r2SCAN+D3(BJ) gives trigonal ZrPt2Se6 (space group P-31m, No. 162) (remark: doubtful) a hole mass (harmonic mean over directions) of 0.635 m_e.